Computed values

crystal & system & functional & bond length r(Al–C) at the defect centre (64-site cell, one-point Brillouin-zone sampling) [Å] \\
\hline
diamond-cubic germanium & complex formed by substitutional Al and substitutional C, at the experimental lattice parameters, charge state -1, C_3v symmetry & DFT (PBEsol) & 2.059 \\